We ran DFT-PBE on neutral V_Sn (next to 3 Ca and 6 Cd) in CaCdSn [#157] (27-atom supercell) and found that its average DOS within approximately ±0.4 eV of the Fermi level is 0.258 states/eV per atom.